{"formula": "α-MnAs", "experiment": "formation enthalpy -57.7 kJ/mol, or -0.299 eV/atom (NiAs type, 298 K)", "xc": "revPBE+D3", "E_f [eV atom⁻¹]": -0.3}
{"formula": "IrAs3", "sg": "Im-3, cubic", "xc": "HSE06+D3", "modulus of elasticity in shear (isotropic) [GPa]": 106, "polycrystalline elastic modulus E [GPa]": 263, "effective isotropic Poisson ratio": 0.236, "C11 [GPa]": 320, "C12 [GPa]": 88.8, "C13 [GPa]": 88.8}
{"formula": "B2 GdRh", "experiment": "Debye temperature 198 K (CsCl type, polycrystal, calorimetric, heat pulse calorimetry)", "xc": "PBE+D3", "longitudinal sound velocity [km s⁻¹]": 3.74, "shear-wave speed [km s⁻¹]": 1.62, "Debye temperature (ΘD) [K]": 201}
{"formula": "CoP3 skutterudite", "xc": "PBE0", "calculated minimum direct band gap [eV]": 1.09}